DFT results

NbSi2 thermal ALD with alternating NbCl5 and SiH2I2 pulses, NbCl5 first, on Si-terminated NbSi2(10-12), doses: 10 Pa for 2 s then 100 Pa for 10 s, with 5 s purges by a mean-field microkinetic model on optB88-vdW//rev-vdW-DF2 (worse than guessing on published processes) (remark: this model missed its lab check; some by-products' volatility is assumed; saturation is unsure, as dense layers rebuild the surface; etching; that may be false, as this functional puts deposition too far uphill; the amount may depend on the film's assumed reach) → net Nb loading per cycle at T = 200 °C -1.1 atoms/nm², net Si loading per cycle at T = 200 °C -2.3 atoms/nm², net Nb loading per cycle at T = 300 °C -5.0 atoms/nm², net Si loading per cycle at T = 300 °C -10 atoms/nm², net Nb loading per cycle at T = 400 °C -5.0 atoms/nm², net Si loading per cycle at T = 400 °C -10 atoms/nm²